Relaxed structures from a DFT study of the etch step (*O)2SiF2 + H(g) → (*O)SiHF2 + *O• (H• breaking the Si-O back bond, from the Si side) on amorphous SiO2 with 4.1 F per nm²

They can include metastable forms, forms that only their symmetry keeps from distorting, and reference structures, such as a clean host or a free molecule. Many lattices were held, and may come from another functional. Learned potentials proposed many of the starting structures, and made any amorphous part.

A slab (6 F, 7 H, 54 O and 29 Si atoms, net moment 1 μB), relaxed in r2SCAN+rVV10 with the first 34 atoms held:
96
Lattice="12.0481 0 0 -0.1842 12.0409 0 0 0 25" pbc="T T F"
H 6.495 8.504 6
H 1.397 2.37 6.221
H 5.891 4.253 6.189
H 11.44 11.547 6.235
O 0.269 11.591 6.618
O 0.771 2.226 6.933
O 8.161 3.645 7.092
H 10.633 4.226 7.212
Si 6.606 3.958 7.436
Si 6.571 8.685 7.449
Si 0.771 0.764 7.654
O 7.192 10.182 7.744
H 2.94 4.14 7.884
Si 9.444 3.98 8.027
O 5.941 2.668 8.148
O 7.549 7.546 8.092
O 5.076 8.57 8.086
O 2.237 0.405 8.21
O 6.488 5.182 8.481
O 9.145 0.083 8.704
O 11.695 0.874 8.784
O 9.067 5.368 8.81
O 3.884 10.753 8.875
O 9.703 2.679 8.951
Si 7.654 6.183 8.968
Si 7.948 10.878 9.001
Si 3.326 0.06 9.347
Si 10.2 1.178 9.301
Si 4.285 9.267 9.312
O 8.806 9.659 9.647
O 2.968 8.441 9.835
O 6.863 11.426 10.101
O 5.329 9.28 10.562
O 2.308 11.819 10.685
Si 3.013 4.296 9.329
O 3.008 5.892 9.468
O 4.472 1.163 9.659
Si 5.36 2.515 9.662
O 4.383 3.748 9.988
O 1.805 3.587 10.147
O 7.308 6.455 10.52
Si 2.846 7.024 10.577
O 6.54 2.619 10.782
O 10.348 1.099 10.903
Si 9.182 9.48 11.223
O 1.401 6.796 11.285
O 10.661 10.023 11.497
O 11.738 3.283 11.555
O 4.125 7.038 11.588
Si 1.309 3.314 11.669
O 9.009 7.963 11.735
Si 7.103 11.496 11.71
O 9.048 3.186 11.756
Si 10.46 2.369 11.914
Si 4.972 8.398 11.922
Si 7.615 2.444 11.978
Si 7.666 7.08 11.957
Si 2.001 0.289 12.135
O 7.962 0.869 12.056
O 8.143 10.346 12.101
O 1.965 1.922 12.216
O 0.314 11.82 12.347
O 6.406 7.948 12.522
O 1.718 4.579 12.633
H 5.192 4.734 12.627
Si 1.18 6.116 12.747
O 5.845 11.365 12.728
Si 11.411 10.611 12.801
O 4 9.262 12.877
O 7.998 5.925 13.029
O 11.71 6.1 13.349
O 0.235 9.359 13.335
O 2.741 11.612 13.259
O 10.722 1.834 13.405
O 7.102 2.811 13.475
O 1.926 7.185 13.731
O 10.359 11.256 13.872
Si 3.356 10.28 13.963
Si 1.135 8.481 14.36
Si 5.896 11.388 14.372
Si 10.266 0.71 14.46
Si 8.536 5.678 14.517
F 9.173 4.235 14.595
Si 7.377 1.923 14.819
F 7.125 10.527 14.846
O 6.187 0.842 14.936
O 8.742 1.056 14.853
Si 11.302 6.49 14.89
O 9.705 6.709 14.938
O 2.271 9.497 14.885
O 4.544 10.748 14.942
O 0.06 7.813 15.386
F 7.354 5.787 15.533
F 11.144 0.851 15.756
F 11.695 5.295 15.834
F 7.299 2.875 16.058
